Computed values

formula  symmetry  case  method  remark  result
monoclinic Fe3CoPd4Mn4Ni4  P2/m, #10  -  GGA-PBEsol  doubtful: the cells may be in different spin or electronic states, so their differences needn't come from the stated change  ΔE_mix vs. R-3m CoPdMnNi and R-3m FePdMnNi -44.33 meV atom⁻¹
orthorhombic HfPtSi  Pnma, #62  Bi atom occupying a Si lattice site (Bi_Si), substitution level 1/8  r2SCAN+D3(BJ)-ATM  doubtful: it includes the strain energy of another functional's geometry  ΔE_sub 3.39 eV
tetragonal Nb2PtPd9  P4/mmm, #123  neutral antisite Pt on the Pd sublattice (Pt_Pd) (site 3 of 4), 24-site supercell  r2SCAN meta-GGA  -  mean outward displacement of first-shell atoms from the defect site 0.004 Å; maximum atomic displacement in the host lattice 0.012 Å
trigonal MgPbSnSe3  P3m1, #156  -  r2SCAN meta-GGA  -  volume per atom 25.9 A^3/atom